According to r2SCAN+rVV10, a shorted capacitor of polar (Pca21) Hf0.5Zr0.5O2 (001) between Ag(111) electrodes (8 cation planes thick, ordered alloy, fcc Ag strained to fit the film, abrupt single-domain model, polarization counted from cubic fluorite, polarized from bottom to top, with one O moved from the film's outermost layer into the electrode at the bottom interface, one per 79 Å², neutral cell) (remark: not checked against measurements) has a Bader electron transfer ΔN (defect → bottom-electrode atoms) of 0.03, a number of electrons donated by the defect to the top electrode's own atoms (Bader analysis) of 0.01, a Bader charge on the moved O atom of -1.03 e and a distance of the displaced O past the first metallic plane of the electrode of 0.97 Å.